Simulation summary

GGA-PBEsol predicts that randomly placed interstitial C atoms in CoAl (Pm-3m) (11.8 per 100 lattice sites, begun with parallel moments) (remark: a cell changed shape, which a film might not allow; not fully relaxed) has a density of 5.91 g/cm3 and a volume change relative to the perfect crystal with the same number of lattice sites (uncertainty at least 0.5 percentage points) of 11.1 %.